Computed values

BaSrHfTiO6 [Pmmm]; r²SCAN (remark: doubtful: it includes the strain energy of another functional's geometry); energy relative to the P42/mmc order: -2.569 meV/atom